Computed values

| formula | space group | case | functional | remark | result |
|---|---|---|---|---|---|
| diamond cubic Si | - | Ga substitutional adjacent to an Au substitutional, charge +1, spin 1/2, about Cs symmetry, nucleus: Si with 4 Si at 2.33 to 2.36 Å, 6.14 Å from the atom with the most spin, mean of 2 alike | DD-PBE0 on HSE06 geometries | - | Voronoi atomic spin population ρ 0.028 electrons |
| baddeleyite-type HfO$_{2}$ | - | Ti atom occupying a Hf lattice site adjacent to a C atom occupying an O lattice site, charge +1, spin 1/2, on the O site with 3 Hf at a mean 2.08 Å, about C1 symmetry, nucleus: Ti with 1 C at 1.96 Å and 6 O at 1.99 to 2.23 Å, part of the defect, 1.96 Å from the atom with the most spin | r²SCAN on HSE06 geometries | this charge is never the stable one | Voronoi atomic spin population ρ 0.103 electrons |
| α-Al$_{2}$O$_{3}$ | - | La atom occupying an Al lattice site adjacent to a C atom occupying an Al lattice site, charge +2, spin 1/2, about C1 symmetry, nucleus: La with 11 O at 2.14 to 3.05 Å, part of the defect, 2.14 Å from the atom with the most spin | DD-PBE0 on HSE06 geometries | - | Voronoi atomic spin population ρ 0.042 electrons |
| anatase TiO2 | I41/amd | vanadium (V, which isn't a vacancy) on Ti's site, charge 0, spin 1/2, about Cs symmetry, nucleus: Ti with 6 O at 1.90 to 1.99 Å, 3.01 Å from the atom with the most spin, mean of 2 alike | HSE | - | Voronoi atomic spin population ρ 0.004 electrons; l = 0 projected spin population in the atom's PAW sphere 0.001 electrons; l = 1 component of the spin population in the atom's PAW sphere 0.001 electrons; atomic d spin population ρ$_{d}$ (PAW sphere) 0.003 electrons |
| zinc-blende GeSi | - | Ni atom occupying a Si lattice site, an ordered alloy, charge -2, spin 1, about C3v symmetry, nucleus: Si with 4 Ge at 2.38 to 2.41 Å, 4.02 Å from the atom with the most spin, mean of 3 alike | DD-PBE0 on HSE06 geometries | - | Voronoi atomic spin population ρ 0.005 electrons |
| zircon-type O$_{4}$SiZr | - | F atom occupying an O lattice site adjacent to an Al atom occupying a Si lattice site, charge -1, spin 1/2, about Cs symmetry, nucleus: Si with 4 O at 1.61 to 1.63 Å, 3.67 Å from the atom with the most spin, mean of 2 alike | PBEsol on HSE06 geometries | - | Voronoi atomic spin population ρ 0.005 electrons |
| hexagonal La$_{2}$O$_{3}$ | P$\bar{3}$m1 | Y atom occupying a La lattice site adjacent to a Hf atom occupying a La lattice site, charge 0, spin 1/2, about C1 symmetry, nucleus: Hf with 6 O at 2.10 to 2.16 Å, part of the defect, 3.78 Å from the atom with the most spin | HSE | - | Voronoi atomic spin population ρ 0.003 electrons; atomic d spin population ρ$_{d}$ (PAW sphere) 0.002 electrons |
| 2H-AlN | - | Zr atom occupying an Al lattice site adjacent to an O atom occupying a N lattice site, charge -1, spin 1/2, about Cs symmetry, nucleus: Zr with 1 O at 2.11 Å and 4 N at 2.11 to 2.80 Å, part of the defect and with the most spin | r²SCAN on HSE06 geometries | - | Voronoi atomic spin population ρ 0.488 electrons |
| β-N$_{4}$Si$_{3}$ | - | Cd atom occupying a Si lattice site, charge -1, spin 1/2, about Cs symmetry, nucleus: Si with 4 N at 1.72 to 1.73 Å, 1.73 Å from the atom with the most spin, the lower in isotropic coupling's size of 2 such | r²SCAN on HSE06 geometries | - | Voronoi atomic spin population ρ 0.005 electrons |
| zinc-blende InP | - | interstitial H atom adjacent to an In-site vacancy, charge -1, spin 1/2, about Cs symmetry, nucleus: In with 4 P at 2.53 to 2.59 Å, 6.41 Å from the atom with the most spin, mean of 2 alike | HSE | - | Voronoi atomic spin population ρ 0.006 electrons; l = 0 projected spin population in the atom's PAW sphere 0.002 electrons; l = 1 component of the spin population in the atom's PAW sphere 0.005 electrons; atomic d spin population ρ$_{d}$ (PAW sphere) 0.001 electrons |
| GaInO$_{4}$Zn | P2/m | oxygen divacancy, Ga and Zn ordered in rows, charge +1, spin 1/2, on the O site with 3 In and 1 Zn at a mean 2.12 Å and the O site with 3 In and 1 Zn at a mean 2.12 Å, about C2h symmetry, nucleus: O with 1 Zn at 1.98 Å and 3 In at 2.15 to 2.17 Å, 3.91 Å from the atom with the most spin, mean of 4 alike | r²SCAN on HSE06 geometries | this charge is never the stable one | Voronoi atomic spin population ρ 0.012 electrons |
| cubic Y2O3 | Ia-3 | vacancy of O next to a vacancy of Y, charge -2, spin 1/2, on the Y site with 6 O at a mean 2.28 Å, about C1 symmetry, nucleus: Y with 5 O at 2.11 to 2.34 Å, 3.7 Å from the atom with the most spin | r²SCAN on HSE06 geometries | - | Voronoi atomic spin population ρ 0.134 electrons |
| diamond (C) | - | Al–vacancy pair, charge -2, spin 1/2, about C2h symmetry, nucleus: C with 4 C at 1.54 to 1.55 Å, 2.47 Å from the atom with the most spin, mean of 4 alike | r²SCAN on HSE06 geometries | - | Voronoi atomic spin population ρ 0.011 electrons |
| cassiterite (O$_{2}$Sn) | - | interstitial H atom adjacent to a Zn atom occupying a Sn lattice site, charge 0, spin 1/2, about C1 symmetry, nucleus: Sn with 6 O at 2.05 to 2.08 Å, 4.8 Å from the atom with the most spin | HSE | - | Voronoi atomic spin population ρ 0.000 electrons |
| monoclinic ZrO2 | P21/c | La on Zr's site next to Nb on Zr's site, charge +1, spin 1/2, about C1 symmetry, nucleus: La with 7 O at 2.31 to 2.43 Å, part of the defect, 4.39 Å from the atom with the most spin | r²SCAN on HSE06 geometries | a lower, rearranged state exists | Voronoi atomic spin population ρ 0.024 electrons |
| HfO$_{4}$Zr | Pc | Sc atom occupying a Hf lattice site adjacent to a La atom occupying a Hf lattice site, polar orthorhombic phase, Hf and Zr in alternate (001) planes, charge -1, spin 1/2, about C1 symmetry, nucleus: Sc with 7 O at 2.06 to 2.31 Å, part of the defect, 2.1 Å from the atom with the most spin | DD-PBE0 on HSE06 geometries | this charge is never the stable one | Voronoi atomic spin population ρ -0.010 electrons |
| wurtzite GaN | - | interstitial H atom adjacent to a Ca atom occupying a Ga lattice site, charge +1, spin 1/2, about C1 symmetry, nucleus: Ga with 4 N at 1.93 to 1.95 Å, 4.69 Å from the atom with the most spin | HSE | - | Voronoi atomic spin population ρ 0.003 electrons; l = 0 projected spin population in the atom's PAW sphere -0.001 electrons; l = 1 component of the spin population in the atom's PAW sphere 0.004 electrons; atomic d spin population ρ$_{d}$ (PAW sphere) 0.002 electrons |
| 4H-SiC | P63mc | F on C's site next to Ti on Si's site, 4H polytype, charge 0, spin 1/2, on the hexagonal site of Si and the quasi-cubic site of C, about Cs symmetry, nucleus: F with 1 Si at 1.62 Å and 1 Ti at 2.02 Å, part of the defect, 2.02 Å from the atom with the most spin | PBEsol on HSE06 geometries | - | Voronoi atomic spin population ρ 0.060 electrons |
| zinc-blende GaP | F$\bar{4}$3m | Sn atom occupying a P lattice site, charge 0, spin 1/2, about C1 symmetry, nucleus: P with 4 Ga at 2.34 to 2.37 Å, 3.94 Å from the atom with the most spin | PBEsol on HSE06 geometries | - | Voronoi atomic spin population ρ 0.046 electrons |
| zinc-blende AsGa | F$\bar{4}$3m | Ga-site vacancy adjacent to a Si atom occupying a Ga lattice site, charge 0, spin 1, about C1 symmetry, nucleus: As with 3 Ga at 2.43 to 2.46 Å, 3.66 Å from the atom with the most spin | PBEsol on HSE06 geometries | the ground state is unsure | Voronoi atomic spin population ρ 0.058 electrons |
| Si2N2O | Cmc21 | Al on Si's site next to B on Si's site, charge 0, spin 1, about C1 symmetry, nucleus: Si with 1 O at 1.62 Å and 3 N at 1.66 to 1.82 Å, 3.23 Å from the atom with the most spin | HSE | - | Voronoi atomic spin population ρ -0.008 electrons; l = 0 projected spin population in the atom's PAW sphere -0.003 electrons; l = 1 component of the spin population in the atom's PAW sphere -0.009 electrons |
| monoclinic Ga$_{2}$O$_{3}$ | - | Pd atom occupying a Ga lattice site, charge 0, spin 1/2, on the Ga site with 6 O at a mean 2.00 Å, about C1 symmetry, nucleus: Pd with 6 O at 2.00 to 2.23 Å, part of the defect and with the most spin | DD-PBE0 on HSE06 geometries | - | Voronoi atomic spin population ρ 0.637 electrons |
| diamond-cubic Ge | Fd-3m | Ga on Ge's site next to a vacancy of Ge, at the measured lattice, charge 0, spin 1/2, about Cs symmetry, nucleus: Ge with 3 Ge at 2.47 to 2.48 Å, with the most spin | HSE | sensitive to the k-mesh | Voronoi atomic spin population ρ 0.384 electrons; l = 0 projected spin population in the atom's PAW sphere 0.056 electrons; l = 1 component of the spin population in the atom's PAW sphere 0.166 electrons; atomic d spin population ρ$_{d}$ (PAW sphere) -0.001 electrons |
| HfSiO4 | I41/amd | La on Hf's site next to a vacancy of O, charge 0, spin 1/2, about Cs symmetry, nucleus: Hf with 7 O at 2.04 to 2.25 Å, 3.16 Å from the atom with the most spin | r²SCAN on HSE06 geometries | this charge is never the stable one | Voronoi atomic spin population ρ 0.039 electrons |